Computed values

At the r2SCAN level, HgSb2SeSCl2 (space group Cm) (remark: doubtful: the cell and its end members may not have kept one structure) shows an alloy formation enthalpy from the C2/m parent compounds HgSb2Se2Cl2 and HgSb2S2Cl2 of 1.783 meV per atom.